* Ag2NiVS4 (#111): r²SCAN C11 56.6 GPa, C12 15.4 GPa, C13 15.4 GPa, C33 84.3 GPa, C44 9.1 GPa, C66 5.9 GPa